Relaxed structures from a DFT study of the reaction TiCl2* → TiCl* + Cl* (further dissociation; following TiCl4 → TiCl3* + Cl* and then TiCl3* → TiCl2* + Cl*; the grafted Ti is bonded to four W of the surface) on bare W(110)

They can include metastable forms and reference structures, such as a clean host or a free molecule. Learned potentials proposed many of the starting structures, and made any amorphous part.

A slab (Cl4TiW64), relaxed in r2SCAN+rVV10 with the first 32 atoms held:
69
Lattice="10.9511 0 0 -3.6504 10.3248 0 0 0 22.5" pbc="T T F"
W 0.913 1.291 6
W 3.65 1.291 6
W 6.388 1.291 6
W 9.126 1.291 6
W 0 3.872 6
W 2.738 3.872 6
W 5.476 3.872 6
W 8.213 3.872 6
W -0.913 6.453 6
W 1.825 6.453 6
W 4.563 6.453 6
W 7.301 6.453 6
W -1.825 9.034 6
W 0.913 9.034 6
W 3.65 9.034 6
W 6.388 9.034 6
W 0 0 8.235
W 2.738 0 8.235
W 5.476 0 8.235
W 8.213 0 8.235
W -0.913 2.581 8.235
W 1.825 2.581 8.235
W 4.563 2.581 8.235
W 7.301 2.581 8.235
W -1.825 5.162 8.235
W 0.913 5.162 8.235
W 3.65 5.162 8.235
W 6.388 5.162 8.235
W -2.738 7.744 8.235
W 0 7.744 8.235
W 2.738 7.744 8.235
W 5.476 7.744 8.235
W 6.396 1.298 10.447
W -0.918 6.442 10.449
W 0.908 9.04 10.449
W 0.928 1.282 10.471
W 3.651 1.294 10.489
W 9.134 1.286 10.479
W 0.004 3.864 10.476
W 2.738 3.86 10.486
W 5.462 3.878 10.485
W 8.212 3.868 10.462
W 1.83 6.446 10.479
W 4.559 6.458 10.494
W 7.293 6.458 10.486
W -1.825 9.033 10.474
W 3.665 9.032 10.495
W 6.393 9.037 10.489
W 5.487 0.015 12.633
W -0.895 2.6 12.622
W 1.793 2.608 12.647
W 7.307 2.574 12.612
W 6.449 5.141 12.634
W -1.817 5.163 12.628
W 0.88 5.182 12.63
W -2.718 7.705 12.635
W -0.001 7.731 12.643
W -3.627 10.304 12.64
W 8.176 0.054 12.661
W 4.632 2.568 12.666
W 3.638 5.188 12.697
W 5.509 7.69 12.729
W 2.651 7.774 12.694
W -0.924 10.283 12.74
Cl 3.302 3.358 14.587
Cl 3.919 6.868 14.631
Cl 5.862 9.554 14.585
Ti 0.869 9.1 14.681
Cl -0.991 10.321 15.335

A slab (Cl4TiW64), relaxed in r2SCAN+rVV10 with the first 32 atoms held:
69
Lattice="10.9511 0 0 -3.6504 10.3248 0 0 0 22.5" pbc="T T F"
W 0.913 1.291 6
W 3.65 1.291 6
W 6.388 1.291 6
W 9.126 1.291 6
W 0 3.872 6
W 2.738 3.872 6
W 5.476 3.872 6
W 8.213 3.872 6
W -0.913 6.453 6
W 1.825 6.453 6
W 4.563 6.453 6
W 7.301 6.453 6
W -1.825 9.034 6
W 0.913 9.034 6
W 3.65 9.034 6
W 6.388 9.034 6
W 0 0 8.235
W 2.738 0 8.235
W 5.476 0 8.235
W 8.213 0 8.235
W -0.913 2.581 8.235
W 1.825 2.581 8.235
W 4.563 2.581 8.235
W 7.301 2.581 8.235
W -1.825 5.162 8.235
W 0.913 5.162 8.235
W 3.65 5.162 8.235
W 6.388 5.162 8.235
W -2.738 7.744 8.235
W 0 7.744 8.235
W 2.738 7.744 8.235
W 5.476 7.744 8.235
W 0.924 1.29 10.488
W 3.651 1.287 10.472
W 6.396 1.298 10.454
W 9.136 1.281 10.488
W 0.008 3.871 10.475
W 2.743 3.876 10.476
W 5.472 3.875 10.487
W 8.209 3.876 10.474
W -0.921 6.445 10.45
W 1.823 6.448 10.474
W 4.558 6.448 10.488
W 7.304 6.459 10.464
W -1.832 9.041 10.484
W 0.921 9.026 10.454
W 3.653 9.033 10.485
W 6.38 9.032 10.487
W 5.488 0.031 12.633
W 7.348 2.549 12.621
W 10.003 2.623 12.632
W 0.922 5.127 12.635
W 3.595 5.181 12.647
W 9.119 5.163 12.628
W -2.699 7.705 12.628
W -0.009 7.729 12.641
W 5.515 7.747 12.64
W 8.186 0.05 12.674
W 1.795 2.578 12.655
W 4.589 2.58 12.652
W 6.411 5.186 12.677
W 2.719 7.725 12.745
W -3.621 10.322 12.714
W -0.854 10.267 12.698
Cl 1.558 0.927 14.624
Cl 4.909 4.291 14.573
Cl 5.762 9.392 14.591
Ti 1.005 9.019 14.673
Cl 2.781 7.684 15.337
